Computed values

BaPd6Au6 (space group Immm) by r2SCAN => electrons per atom (filled shells, Ba 5p) 6.0, band centre from the Fermi level (filled shells, Ba 5p) -12.82 eV, electrons per atom (filled shells, Pd 4d) 9.4, band centre from the Fermi level (filled shells, Pd 4d) -2.28 eV, electrons per atom (filled shells, Au 5d) 9.8, band centre from the Fermi level (filled shells, Au 5d) -3.90 eV
BaAg2ZnAl (space group Imm2) by r2SCAN => electrons per atom (filled shells, Ba 5p) 6.0, band centre from the Fermi level (filled shells, Ba 5p) -13.65 eV, electrons per atom (filled shells, Ag 4d) 9.8, band centre from the Fermi level (filled shells, Ag 4d) -5.00 eV, electrons per atom (filled shells, Zn 3d) 10, band centre from the Fermi level (filled shells, Zn 3d) -7.35 eV
CsPrSiTe4 (space group P21/m) by r²SCAN+rVV10 => electrons per atom (filled shells, Cs 5p) 6.0, band centre from the valence band top (filled shells, Cs 5p) -8.62 eV, electrons per atom (filled shells, Pr 5d) 1.9, electrons per atom (filled shells, Si 3p) 2.5, electrons per atom (filled shells, Te 5s) 1.8, band centre from the valence band top (filled shells, Te 5s) -10.54 eV
rhombohedral Ba2Au2Zn15 (space group No. 166) by r2SCAN => electrons per atom (filled shells, Ba 5p) 6.0, band centre from the Fermi level (filled shells, Ba 5p) -13.18 eV, electrons per atom (filled shells, Au 5d) 9.8, band centre from the Fermi level (filled shells, Au 5d) -4.86 eV, electrons per atom (filled shells, Zn 3d) 10, band centre from the Fermi level (filled shells, Zn 3d) -7.54 eV